When tetragonal Cu$_{4}$PtRuMg$_{2}$ (I4/mmm, No. 139) is calculated with MS-B86bl, the net magnetic moment is 0.12 μB per atom.
We ran PBEsol+SOC on TiV2Mn3 (P4/mmm) (remark: doubtful) and found that its net magnetic moment is 0.13 μB per atom.
When HfVF6 (Fm-3m) is calculated with PBEsol+SOC, the net magnetic moment is 0.37 μB per atom.
When monoclinic Ru$_{3}$Fe (C2/m, No. 12) is calculated with PBEsol+SOC (remark: not the ground state), the net magnetic moment is 0.47 μB per atom.
When tetragonal Cu$_{8}$Ni$_{2}$IrCo (I4/mmm, No. 139) is calculated with optPBE-vdW, the net magnetic moment is 0.19 μB per atom.
When tetragonal RhCo$_{4}$ (I4/m, No. 87) is calculated with optB88-vdW, the net magnetic moment is 1.51 μB per atom.
We ran r²SCAN on Sr3FeO (Pm-3m) and found that its net magnetic moment is 0.50 μB per atom.
When cubic AlNiFeTi (F-43m, No. 216) is calculated with HSE (remark: doubtful), the net magnetic moment is 0.25 μB per atom.